| formula | symmetry | system | theory | remark | substitution energy E<sub>sub</sub> [eV] |
|---|---|---|---|---|---|
| LiNi2P2 | I4/mmm | Cd substituting for Li, 1 in 5 | r2SCAN meta-GGA | - | 1.8 |
| tetragonal Pd<sub>4</sub>MoW | P4/mmm, No. 123 | substitutional Ta on the W site (TaW), 1 in 9 | r2SCAN meta-GGA | doubtful | -1.1 |
| MgInCl3 | Pm-3m | Se substituting for Cl, 1 in 24 | r2SCAN+rVV10 | doubtful: the cell's symmetry or starting geometry may have kept it from a lower structure | 3.0 |
| monoclinic Cu<sub>8</sub>Ni<sub>3</sub>Pt<sub>5</sub> | C2/m, No. 12 | substitutional Au on the Pt site (AuPt) (site 1 of 3), 1 in 15 | PET-OMat-S (machine-learned potential) | - | 0.4 |
| monoclinic SnHfS<sub>4</sub> | C2/m, No. 12 | substitutional As on the S site (AsS) (next to 2 Hf and 1 Sn), 1 in 24 | r2SCAN+rVV10 | - | 2.8 |
| tetragonal SnCu<sub>3</sub> | I4/mmm, No. 139 | substitutional Au on the Cu site (AuCu) (site 2 of 2), 1 in 24 | r2SCAN+rVV10 | - | 0.0 |
| tetragonal GaIn<sub>5</sub>P<sub>4</sub>As<sub>2</sub> | P-4m2, No. 115 | substitutional Sb on the P site (SbP) (next to 4 In), 1 in 8 | PBEsol+D3(BJ) | doubtful: it includes the strain energy of another functional's geometry | 0.6 |
| cubic La<sub>3</sub>Se<sub>4</sub> | I-43d, No. 220 | substitutional Zr on the La site (ZrLa), 1 in 12 | DFT (PBEsol) | - | 2.2 |
| tetragonal Ti<sub>2</sub>GeO<sub>6</sub> | P4<sub>2</sub>/mnm, No. 136 | substitutional Bi on the Ti site (BiTi), 1 in 8 | HSE06 hybrid DFT | doubtful: it includes the strain energy of another functional's geometry | 8.4 |
| A15 Nb<sub>3</sub>Si | Pm-3n, No. 223 | substitutional Ru on the Nb site (RuNb), 1 in 24 | HSE06 hybrid DFT | - | -1.1 |
| LaAuSi | P-6m2 | K substituting for La, 1 in 8 | DFT (PBEsol) | - | 2.6 |
| cubic AgY<sub>2</sub>Mg | Fm-3m, No. 225 | substitutional Cu on the Ag site (CuAg), 1 in 8 | DFT (PBEsol) | - | 0.5 |
| tetragonal Cu<sub>2</sub>BaO<sub>2</sub> | I4<sub>1</sub>/amd, No. 141 | substitutional Sr on the Ba site (SrBa), 1 in 6 | DFT (PBEsol) | doubtful: it relaxed to a cell whose proportions differ from the given one's by over 8% | -0.1 |
| trigonal In<sub>3</sub>B<sub>3</sub>P<sub>5</sub>As | P3m1, No. 156 | substitutional Si on the B site (SiB) (next to 3 As and 1 P), 1 in 9 | HSE06 hybrid DFT | - | -0.2 |
| tetragonal PtRh<sub>2</sub>Sc | P4/mmm, No. 123 | substitutional Hf on the Sc site (HfSc), 1 in 8 | SCAN+rVV10 | doubtful: it includes the strain energy of another functional's geometry | -0.6 |
| Sc3ZrO6 | P21/m | N substituting for O (site 2 of 6), 1 in 24 | HSE06 hybrid DFT | - | 3.0 |
| A15 SnMo<sub>3</sub> | - | substitutional Ta on the Sn site (TaSn), 1 in 8 | optB88-vdW | doubtful: it includes the strain energy of another functional's geometry | -0.8 |
| 1T-niobium(IV) sulfide | - | substitutional vanadium on the Nb site, 1 in 9 | rVV10 | - | 0.4 |
| In3Ga5P2Sb6 | Pmm2 | S substituting for P (next to 2 Ga and 2 In), 1 in 4 | DFT (PBEsol) | - | -0.2 |
| tetragonal Al<sub>3</sub>Ru<sub>2</sub> | I4/mmm, No. 139 | substitutional As on the Al site (AsAl) (next to 9 Al and 5 Ru), 1 in 27 | PET-OMat-S (machine-learned potential) | - | 0.2 |
| AlTa<sub>2</sub>C MAX phase | - | substitutional Li on the Ta site (LiTa), 1 in 16 | MS0 | doubtful: it includes the strain energy of another functional's geometry | 1.3 |
| indium mononitride | - | substitutional Se on the In site (SeIn), 1 in 24 | SevenNet-l3i5 (machine-learned potential) | - | 3.3 |
| orthorhombic TaLaN<sub>2</sub>O | Fmm2, No. 42 | substitutional Si on the N site (SiN) (6-fold site), 1 in 16 | r2SCAN+SOC | doubtful: it includes the strain energy of another functional's geometry | 6.5 |
| tetragonal ZnCu<sub>2</sub>GeTe<sub>4</sub> | I-42m, No. 121 | substitutional As on the Zn site (AsZn), 1 in 4 | DFT (PBEsol) | - | 1.8 |